CaNiSb2 [P4/nmm] was studied in r2SCAN, where its unit-cell edge length a equals 4.342 Å, its lattice parameter c equals 9.939 Å, its density equals 6.068 g/cm3, its avg. NN distance rNN equals 2.845 Å and its shortest interatomic contact equals 2.518 Å.